First-principles data

Task: estimate the r2SCAN+rVV10 result for InCr$_{2}$BS$_{6}$ (space group C2/m).
Answer: net magnetic moment μ 0.0 μB per atom

Task: estimate the HSE06 result for LiFeO$_{2}$ (lithium iron(III) oxide) (space group Fdd2).
Answer: volume 13 A^3/atom

Q: What does r²SCAN give for intermetallic Mn$_{2}$Co$_{4}$RhGa$_{8}$ (space group P4/mmm)?
A: The net magnetic moment μ is 0.3 μB per atom.

Q: What does HSE06 give for Y$_{2}$SbTeCl (space group R3m)?
A: The calculated band gap is 1.0 eV.

Task: estimate the r²SCAN result for Ge$_{2}$MoO$_{7}$ (space group I2$_{1}$2$_{1}$2$_{1}$).
Answer: theoretical density 3.83 g/cm³, E$_{hull}$ (compound itself excluded from the hull) 100 meV per atom and cohesive energy 5.15 eV/atom

Task: estimate the r²SCAN result for Mg$_{2}$TiO$_{4}$ (magnesium orthotitanate) (space group P1).
Answer: theoretical density 3.56 g/cm³, E$_{hull}$ (compound itself excluded from the hull) 115 meV per atom and cohesive energy 5.83 eV/atom
Measurements on Mg2TiO4 (spinel, Fd-3m) find a density of 3.53 g/cm³ (X-ray density).

Task: estimate the r²SCAN result for NH$_{4}$CuF$_{3}$ (ammonium copper trifluoride) (space group Pna2$_{1}$).
Answer: modulus of rigidity (G) 26 GPa and Young's modulus (Y) 68 GPa

Q: What does r²SCAN give for Li$_{2}$Cu$_{2}$O$_{3}$ (lithium copper oxide) (space group Pnnm)?
A: The net magnetic moment μ is 0.0 μB per atom.

Task: estimate the r²SCAN result for IrSiO$_{4}$ (space group Pmma).
Answer: theoretical density 6.69 g/cm³, E$_{hull}$ (compound itself excluded from the hull) 302 meV per atom, cohesive energy 5.54 eV/atom and DOS at E$_{F}$ 0.30 per eV per atom

Q: What does GGA-PBEsol give for the (11$\bar{2}$2) facet of MgVMo$_{3}$N$_{6}$ (magnesium vanadium molybdenum nitride) (space group P6$_{3}$22)?
A: The surface energy per unit area is 2.3 J m⁻².

Q: What does r2SCAN+rVV10 give for Ir$_{2}$SiO$_{7}$ (space group P2)?
A: The formation enthalpy is -1.4 eV/atom.

Task: estimate the HSE06 result for Cs$_{4}$Ag$_{2}$Ca$_{2}$F$_{11}$ (cesium silver calcium fluoride) (space group P4mm).
Answer: formation enthalpy -2.8 eV/atom